Calculated properties

rev-vdW-DF2 run on S3O5Cl4 (P1) finished: E_form = -0.78 eV atom⁻¹
DFT (r2SCAN) run on CdRb2O2 (Pbcn) finished: mass per unit volume = 4.94 g/cm³, formation energy with respect to competing phases = -23 meV per atom, atomization energy per atom = 2.90 eV atom⁻¹